Calculated properties

TiHfW2N4 in #25
functional: optPBE-vdW
magnetization M: 0.04 μB per atom

HfTaNbIr in #216
functional: WC
remark: without LO-TO splitting
ω_max(Γ): 209 cm⁻¹

B2Al3As5 in #119
functional: rVV10
calculated electronic band gap: 0.60 eV

In2Al4Sb3As3 in #156
functional: GGA-PBEsol
lowest Γ-point phonon frequency excluding acoustic modes (imaginary reported as negative): 24.29 cm⁻¹